DFT results

WRuO₆ [P2₁/c, #14]
functional: r2SCAN+rVV10
remark: the magnetic order is undecided
largest atomic moment: 0.34 μB
magnetisation: 0.00 T
size of the spin polarisation at Fermi level: 0.00 %
lead of parallel spins over the best other order: -1 meV per magnetic atom

UB₂ [P6/mmm, #191]
functional: r2SCAN meta-GGA
density: 12.90 g/cm³
energy above competing phases: -128 meV/atom
cohesive energy: 6.55 eV/atom
states at Fermi level: 0.66 per eV per atom
experimental value: density 12.87 g/cm³ (hexagonal), cohesive energy 430.3 kcal/mol (derived from the formation enthalpy)

Mn₃ZnO₄ [I4̄2m, #121], transition: Néel
functional: HSE06 fit to orders
Curie-Weiss temperature by the fit to orders in HSE06: -865 K

Bi₃Pd₅Sc₂ [P3m1, #156]
functional: PET-MAD, harmonic, on a structure that the potential relaxed and DFT didn't
lowest optical phonon at Γ (negative if imaginary) by a learned potential: 5 cm⁻¹
highest phonon at Γ without the LO shift by a learned potential: 220 cm⁻¹
lowest phonon among the waves that double the cell (negative if imaginary) by a learned potential: -78 cm⁻¹
most imaginary phonon (negative, or 0 if there is none) by a learned potential: -78 cm⁻¹
top of the phonon spectrum by a learned potential: 229 cm⁻¹

Fe₄MgP₂ (110) [Pnnm, #58]
functional: r2SCAN meta-GGA
surface energy: 1.62 J/m²

Zr2AsF2 [P-3m1]
functional: r2SCAN+rVV10
volume: 15.9 Å³ per atom

Fe5Si3 [I4/mcm]
functional: r2SCAN meta-GGA
net moment: 0.00 μB per atom
experimental value: Fe5Si3 (D8_8 (Mn5Si3 type), P63/mcm): saturation moment per atom 0.606 μB (0 K)

Sn₂PbHg₃NaK₅ [C2/m, #12]
functional: HSE06 with spin-orbit coupling
computed band gap: 0.51 eV

WZn₃O₆ [Pna2₁, #33]
functional: r2SCAN meta-GGA
density: 7.17 g/cm³
energy above competing phases: 69 meV/atom
cohesive energy: 4.81 eV/atom

GaZnSi₂P₄ [C2, #5]
functional: r2SCAN+rVV10
volume: 19.3 Å³ per atom

PdV₄ [I4/m, #87], double counting: fixed, bands: pbesol, kelvin: 600
functional: PBEsol+DMFT at 600 K with a fixed double counting, paramagnetic
paramagnet's gap by DMFT: 0.0 eV
mass enhancement by DMFT: 1.28
electronic heat capacity coefficient γ by DMFT, per formula unit: 17.8 mJ/(mol K²)
paramagnet's largest lasting local moment along one axis by DMFT: 0.26 μB
largest instantaneous local moment along one axis by DMFT: 1.90 μB

Hf3TiN5 [C2/m]
functional: r2SCAN meta-GGA
density: 9.96 g/cm³
cohesive energy: 7.05 eV/atom
states at Fermi level: 0.218 per eV per atom